Computed values

When Ag1 O2 Sr1 (P4/mmm) is calculated with AM05, the resistivity–mean free path product in the basal plane is 14.45 10⁻¹⁶ Ω m² and the out-of-plane (c-axis) ρλ product is 743.5 10⁻¹⁶ Ω m².
When La1 S2 Y1 (R-3m) is calculated with PBEsol, the resistivity–mean free path product in the basal plane is 12.16 10⁻¹⁶ Ω m² and the out-of-plane (c-axis) ρλ product is 10.65 10⁻¹⁶ Ω m².